First-principles data

An In atom (bonded to 5 O; to 6 O without the defect; 2.67 Å from the defect) at interstitial H (charge -1; as a hydroxyl; nearest metals In at 2.6 Å, In at 2.7 Å, In at 2.7 Å, In at 2.7 Å and In at 2.7 Å) in amorphous In-Ga-Zn oxide (In:Ga:Zn = 4:1:1) was studied in r2SCAN (remark: such values missed their lab check, which had only other elements; a learned potential made the glass; the structure isn't a minimum in HSE06; it may ionize in a larger cell; metals trap two of the electrons, and in HSE06 such forms are almost never as stable as charge +1), where its C_Q(¹¹⁵In) equals 142 MHz and its EFG asymmetry parameter η equals 0.76.
Within ωB97X-D3(BJ), the gas-phase formation of InClF₂ and BCl₂F from InF₃ and BCl₃ via ligand exchange is found to have a length of the newly formed In–Cl bond in the first product of 2.27 angstrom, a Mayer bond order of the new In-Cl bond in the first product of 1.09, a Hirshfeld charge of In in the first product of 0.87 e, a r(B–F) for the bond formed in the second product of 1.32 angstrom, a B-F Mayer BO (bond formed, product 2) of 1.27 and a Hirshfeld charge at the B center of the second product of 0.25 e.
Within PBEsol, Fe on Mo's site at the ⟨100⟩ edge dislocation in Mo in Im-3m (Burgers vector ⟨100⟩, line along ⟨011⟩, glide plane (011), one defect per 8.9 Å of line) (remark: the same calculation in r2SCAN missed its lab check in other metals) is found to have a binding energy to the dislocation (positive = attractive) of 1.71 eV.
Within r2SCAN+rVV10//rev-vdW-DF2, MoO₂Br₂* → MoOBr₂* + O* on Cl-precovered, Si-terminated Mo₃Si(110) (7.4 Cl/nm²) (simulation cell of 1.35 nm² in the surface plane) (remark: the same calculation in rev-vdW-DF2 missed its lab check on clean surfaces' barriers; the saddle has no imaginary mode on a rigid slab; the layer rearranges into a higher form than its reference, and a lower one may exist; it binds differently on the clean surface) is found to have a coverage-induced shift of the transition-state energy from its clean-surface value, both relative to the gas phase of 1.84 eV.
Ir on Ga's site in Ga7AlAs8 in F-43m (an ordered alloy, on the 4a site with 4 As neighbours at a mean 2.46 Å) was studied in r2SCAN, where its closest iridium–arsenic distance, charge state -1 equals 2.37 angstrom and its Δr(Ir) from the lattice site, q = -1 equals 0.12 angstrom.
Within r2SCAN, chlorine at the oxygen position in baddeleyite (ZrO₂) (3-fold Zr-coordinated O site, mean distance 2.09 Å, total magnetic moment 0 μB for q = +3 and 1 μB for q = +2, metastable configuration for q = +2) (remark: it has rearranged away from the named sites; the same atoms are lower as another defect; one charge is never the lowest (negative U); one charge would lose its carrier to a band; such values missed their lab check) is found to have a structural relaxation energy of the q = +2 state from the atomic positions of the q = +3 state of 3.23 eV.
Within PBEsol on HSE06 geometries, titanium at the silicon position neighboring a native carbon interstitial in 4H-SiC (4H polytype, charge -1, spin 1/2, on the quasi-cubic site of Si, about Cs symmetry, nucleus: Ti with 5 C at 1.91 to 2.09 Å, part of the defect, 1.91 Å from the atom with the most spin) (remark: transition-metal guests' couplings missed their lab check; much of the isotropic part may be the PAW potential's error; the orbital term is left out, and may be large) is found to have an isotropic hyperfine parameter a for ⁴⁷Ti of 7.03 MHz.
the decomposition of WF₆* to WF₅* + F* over silicon-terminated tetragonal WSi₂(112) with preadsorbed chlorine (6.4 atoms/nm²) (simulation cell of 1.24 nm² in the surface plane) was studied in harmonic transition-state theory on r2SCAN+rVV10//rev-vdW-DF2 (remark: the same calculation in rev-vdW-DF2 missed its lab check on clean surfaces' barriers; the surface itself rearranges; the layer has a lower arrangement that the search missed; may include a further rebuilding of the surface; may be too fast, as any rise to the separated fragments isn't counted), where its log10 of the forward rate coefficient in s⁻¹ at 200 °C equals 7.0, its log10 of the forward rate coefficient in s⁻¹ at 300 °C equals 7.9 and its log10 of the forward rate coefficient in s⁻¹ at 400 °C equals 8.5.
Within PBEsol on HSE06 geometries, Be on Al's site next to Ti on Al's site in wurtzite AlN in P63mc (charge -1, spin 1/2, about Cs symmetry, nucleus: Al with 4 N at 1.87 to 1.92 Å, 3.26 Å from the atom with the most spin, mean of 2 alike) is found to have a N↑ − N↓ in the atom's Voronoi cell of 0.009 electrons.
Hafnium at the aluminum position neighboring lanthanum at the aluminum position in sapphire (Al₂O₃) (charge +2, spin 1/2, about C1 symmetry, nucleus: O with 3 Al at 1.87 to 1.94 Å, 1 O at 2.08 Å and 1 La at 2.21 Å, 2.08 Å from the atom with the most spin) was studied in HSE06, where its local p-channel spin population (PAW-sphere projection) equals 0.322 electrons.
one H atom on free-standing monolayer h-BN with a Stone-Wales defect (the relaxed defect's two sides differ, and one is called the upper, where it lands from below) was studied in RPBE-D3(0) on r2SCAN+rVV10 geometries (remark: the atom heals the defect), where its total spin magnetic moment equals 1 Bohr magnetons.
the addition channel of the gas-phase WOCl₄ + H₂S reaction leading to W(OH)(SH)Cl₄ was studied in transition-state theory with Eckart tunneling on CCSD(T)//ωB97X-D3(BJ) (remark: not checked against measurements; may be far slower at low pressure; its basis overbinds saddles with such heavy atoms, so the barrier is probably too low), where its log₁₀[k∞(100 °C)/(cm³ molec⁻¹ s⁻¹)] equals -29.5, its log₁₀[k∞(200 °C)/(cm³ molec⁻¹ s⁻¹)] equals -26.2, its log₁₀[k∞(300 °C)/(cm³ molec⁻¹ s⁻¹)] equals -23.9 and its log₁₀[k∞(400 °C)/(cm³ molec⁻¹ s⁻¹)] equals -22.3.
Within HSE06 on r2SCAN geometries, an In atom (bonded to 5 O at 2.04 to 2.16 Å) in In₂O₃ in the amorphous phase (defect-free, melt-quenched sample 5) (remark: such values missed their lab check, which had only other elements; a learned potential made the glass) is found to have a C_Q(¹¹⁵In) of 105 MHz.
the surface step SiH₃CH₃* → CH₃* + SiH₃* on Si-terminated tetragonal MoSi₂(112) with a preadsorbed C₆H₆ coverage of 1.8 nm⁻² (simulation cell of 1.65 nm² in the surface plane) was studied in RPBE//rev-vdW-DF2 (remark: the reactant is unbound in this method, so this means little), where its intrinsic activation energy of the surface step, from the adsorbed reactant equals 1.95 eV.
An O atom (bonded to 2 Si at 1.63 to 1.66 Å with an angle of 164°; 3.5 Å from the defect's centre; 1.0 Å into the amorphous SiO2 from the interface at the Si face (0001) of 4H-SiC) at an O vacancy with added F (charge 0; spin moment 1 μB; 1.0 Å into the amorphous SiO2 from the interface at the Si face (0001) of 4H-SiC) in a stack of SiO2 on the polar faces of 4H-SiC was studied in r2SCAN ΔSCF on HSE06 geometries (remark: atoms' shifts narrowly missed their lab check; one small model of the interface; the mean of any spin-split line), where its O 1s CLS vs. the same atom with the defect absent equals 0.05 eV.
Within optB86b-vdW on r2SCAN geometries, manganese at the silicon position in orthorhombic Ni₂Si in Pnma (remark: not checked against measurements) is found to have a Mn impurity formation energy, referenced to bulk Mn and bulk Si of 1.46 eV.
Within HSE06 ΔSCF on r2SCAN+rVV10 geometries, a C atom (bonded to N and 3 C; C-N 1.52 Å, C-C 1.53 Å) of intact adsorbed SiH2(NHtBu)2 on amorphous InGaZnO4 with 6.9 OH per nm² (coverage 0.43 per nm²) (remark: not checked against measurements; one small patch, and a learned potential made the glass; the surface is metastable, as it has a lower form; a bond of the surface opens) is found to have a core-level C 1s binding-energy shift (relative to C bonded to N and 3 C in gaseous SiH2(NHtBu)2) of -0.39 eV.
Within r2SCAN, an O atom (bonded to 1 In and 3 Ga; 3.17 Å from the defect) at interstitial H (charge +1; as a hydroxyl; nearest metals Ga at 2.5 Å, In at 2.6 Å, Ga at 2.6 Å, In at 2.6 Å and Ga at 2.7 Å) in a-InGaO (In:Ga = 1:5) (remark: such values missed their lab check; a learned potential made the glass; the sign means little, as η is near 1) is found to have a NQCC C_Q for ¹⁷O of 4.22 MHz and an EFG asymmetry parameter η of 1.
Within rev-vdW-DF2, the reaction ZrF₄* → ZrF₃* + F* on Al-terminated D023-ZrAl₃(110) (remark: this method puts whole depositions too far uphill) is found to have a reaction energy with each species adsorbed separately of 0.73 eV.
Within HSE06, zinc on the aluminum site near the interface of a-Al₂O₃ on a-In₃GaZn₂O₈ (at a depth of 1.2 Å in amorphous Al₂O₃ from interface 2, 4-fold coordinated by O) (remark: one site in one model; a metastable level; this method missed its lab check) is found to have a trap energy ET − EV for the 0/-1 transition, with respect to the a-In₃GaZn₂O₈ valence band of 0.67 eV, an EC − Et (0/-1, a-In₃GaZn₂O₈) of 1.59 eV, a trap energy ET − EV for the 0/-1 transition, with respect to the a-Al₂O₃ valence band of 1.12 eV and an EC − Et (0/-1, a-Al₂O₃) of 4.31 eV.
outward diffusion of H at the Ti(0001) surface (1.9 H atoms/nm², from its most stable site up to 2.15 Å deep to that on the surface, no tunneling) was studied in rev-vdW-DF2 + harmonic transition-state theory (remark: this method missed its lab check; magnetic, but relaxed without spin), where its log₁₀(k/s⁻¹) at 200 °C equals 9.3, its log₁₀(k/s⁻¹) at 300 °C equals 10.0 and its log₁₀(k/s⁻¹) at 400 °C equals 10.4.
Within harmonic transition-state theory on optB88-vdW//rev-vdW-DF2, CHCHCHCHCCHCH* + O* → CHCHCCHCHCHC* + OH* on Rh(100) (remark: the same calculation in rev-vdW-DF2 missed its lab check on barriers) is found to have a log10 k_fwd (s⁻¹ per site, unit coverages) at 200 °C of 4.2, a log10 k_fwd (s⁻¹ per site, unit coverages) at 300 °C of 5.6, a log10 k_fwd (s⁻¹ per site, unit coverages) at 400 °C of 6.6 and a common logarithm of the rate constant of the back reaction in s⁻¹ per site, at 300 °C and unit coverages of 4.1.
Within RPBE//rev-vdW-DF2, the elementary step SiH₃CH₃* → SiH₂CH₃* + H* on the Ni/Si-terminated NiSi(111) surface precovered by 1.9 Me-amd nm⁻² (1.54 nm² cell, Me-amd: N,N'-dimethylacetamidinate) (remark: the search may have missed a lower arrangement of the layer; the reactant is unbound in this method, so this means little) is found to have an intrinsic activation energy of the surface step, from the adsorbed reactant of 0.25 eV.
Within LDA, tetragonal (P42/nmc) Hf0.5Zr0.5O2 with Y on 12.5% of the cation sites and F on 6.25% of the anion sites (stress-free, one quasi-random Hf14Zr14Y4O60F4 cell) (remark: not checked against measurements) is found to have a pseudocubic short-axis length of 5.055 angstrom, a median of the three pseudocubic lattice parameters of 5.059 angstrom and a longest edge of the pseudocubic cell of 5.143 angstrom.
the reaction RuCp2* → Ru(cyclo[CCHCHCHCH])(Cp)* + H* on Ru(0001) precovered with 7.5 CO per nm² (simulation cell of 1.59 nm² in the surface plane) was studied in rev-vdW-DF2 (remark: this method missed its lab check on clean surfaces' barriers; any barrier to entering the layer is left out), where its saddle-point energy with respect to the gaseous reactant equals -1.13 eV.
Randomly placed In atoms on Al sites in cubic NiAl in Pm3̄m (concentration 50% on the aluminum sublattice, 25.0 per 100 sites overall) was studied in PBEsol, where its atomic RMSD from ideal lattice sites equals 0.14 angstrom and its maximum principal strain of any cell against the equal-volume ideal crystal, uncertainty up to 2 percentage points equals 0.4 %.
a vacuum-separated HfO₂ (101) slab containing 8 cation planes and constructed from the non-centrosymmetric orthorhombic structure (space group Pca2_1) (polar axis [001], Cl-substituted surfaces, 1 O per 36 Å² on each face exchanged for 2 Cl apiece) was studied in r2SCAN+rVV10 (remark: not checked against measurements; it may have no barrier to the lower form; only metastable), where its mean bond length in cation plane 1 from the P+ surface equals 2.152 angstrom, its mean bond length in cation plane 2 from the P+ surface equals 2.088 angstrom, its mean bond length in cation plane 3 from the P+ surface equals 2.128 angstrom, its mean bond length in cation plane 4 from the P+ surface equals 2.112 angstrom, its mean bond length in cation plane 5 from the P+ surface equals 2.114 angstrom and its mean bond length in cation plane 6 from the P+ surface equals 2.121 angstrom.
Within r2SCAN ΔSCF on r2SCAN+rVV10 geometries, a surface Cu atom (bonded to 9 Cu, and to N of the adsorbate; 0.1 Å above the adsorbate-free surface's top heavy atom) beside intact adsorbed SiH3(NMe2) on pristine copper (111) substrate (surface concentration Γ = 1.14 nm⁻²) (remark: its lab check passed, but had no case like this) is found to have a Cu 2p3/2 BE (vs. EF, one-point calibration to experiment) of 932.61 eV, a Cu 2p3/2 chemical shift referenced to the substrate's own Cu 2p3/2 line of -0.19 eV, an initial-state contribution to the Cu 2p3/2 core-level shift relative to the substrate peak of -0.20 eV and a Cu 2p3/2 core-level shift from the substrate line (final-state part only) of 0.01 eV.
An O atom (bonded to 3 Hf at 2.03 to 2.29 Å; 3.3 Å from the defect's centre; 4.4 Å into the amorphous HfO2 from the electrode's outer plane) at interstitial O (1.8 Å into the amorphous HfO2 from the electrode's outer plane) in a stack of amorphous HfO2 between Ti3AlC(001) electrodes was studied in LAK ΔSCF on r2SCAN geometries (remark: atoms' shifts narrowly missed their lab check; one small model of the interface; the stack's own moments are left out), where its O 1s CLS vs. the same atom with the defect absent equals 0.37 eV.
the second transition state in the aqueous cleavage of the Zr-O bond of ZrF3-OSi(OH)3 (a cluster model of a silicate of Zr) by F⁻ (3 further explicit waters, etchant at 1 mol/L, a path on which the metal first binds the new group; at this point: 2 H transfers) was studied in ωB97M-V/SMD//B3LYP-D4, where its Wiberg index of the scissile Zr–O bond to the leaving group equals 0.37, its q_IAO(central Zr) equals 1.85 e and its leaving O atom charge (IAO) equals -0.94 e.
An O atom (bonded to 2 Ga and 1 Zn; 2.67 Å from the defect) at an O vacancy (charge 0; the missing O was bonded to 1 In, 1 Ga and 1 Zn; nearest metals Ga at 1.6 Å, In at 1.6 Å, Zn at 2.0 Å, In at 3.3 Å and Zn at 3.4 Å) in amorphous In-Ga-Zn-O (In:Ga:Zn = 2:1:2) was studied in LAK on r2SCAN geometries (remark: such values missed their lab check; a learned potential made the glass), where its NQCC C_Q for ¹⁷O equals 3.98 MHz.
Si on O's site in rhombohedral LaAlO3 in R-3c was studied in DD-RSH-CAM (remark: r2SCAN misplaces the host's 4f levels; the host's gap may be too wide), where its trap level Et − Ev (+4/+2) equals 4.15 eV, its trap depth Ec − Et (+4/+2) equals 2.27 eV, its trap level Et − Ev (+2/0) equals 4.41 eV and its trap depth Ec − Et (+2/0) equals 2.01 eV.